Task: estimate the r2SCAN result for a Ga atom (bonded to 4 O; 3.40 Å from the defect) at an O vacancy (charge 0; the missing O was bonded to 2 In and 2 Zn; nearest metals In at 1.5 Å, Zn at 2.3 Å, In at 2.3 Å, Zn at 3.3 Å and Ga at 3.4 Å) in low-density a-InGaZnO4 (ρ = 5.24 g/cm³) (remark: not checked against measurements; a learned potential made the glass; with the core hole its sign may differ).
Answer: initial-state contribution to the Ga 1s binding energy shift from the average over Ga atoms in the defect-free film 0.40 eV and Ga 1s binding energy shift without final-state effects, relative to the same atom in the absence of the defect 0.04 eV